First-principles data

Crystal; System; Method; Remark; Result
AlN(0001) with 3/4 ML of F (1 ML = one per top-layer Al atom); Si atom (bonded to 2 H and 2 Cl) of intact adsorbed SiH2Cl2, coverage 1.00 × 10¹⁴ cm⁻²; r²SCAN+rVV10; "the slab has an unscreened polarization field; at best metastable, as a reacted form is lower; a bond of the surface opens"; "shortest bond length Si-H 1.46 Å; longest bond length Si-H 1.47 Å; shortest bond length Si-Cl 2.09 Å; longest bond length Si-Cl 2.10 Å; height above the adsorbate-free surface's top heavy atom 1.6 Å"
hydroxylated wurtzite ZnO(0001) surface with 5.6 OH per nm² in bridge sites; Si atom (bonded to 3 H and N) of intact adsorbed trisilylamine, coverage 0.92 × 10¹⁴ cm⁻²; r²SCAN+rVV10; "the slab has an unscreened polarization field; at best metastable, as a reacted form is lower; a bond of the surface opens"; "shortest bond length Si-H 1.49 Å; longest bond length Si-H 1.57 Å; bond length Si-N 1.78 Å; height above the adsorbate-free surface's top heavy atom 1.3 Å"
bare Mo(110) slab; Si atom (bonded to 3 H, and to 3 Mo of the surface) of intact adsorbed SiH3, coverage 0.89 × 10¹⁴ cm⁻²; r²SCAN+rVV10; at best metastable, as a reacted form is lower; "shortest bond length Si-H 1.49 Å; longest bond length Si-H 1.71 Å; shortest bond length Si-Mo (to the surface) 2.52 Å; longest bond length Si-Mo (to the surface) 2.57 Å; height above the adsorbate-free surface's top heavy atom 1.9 Å"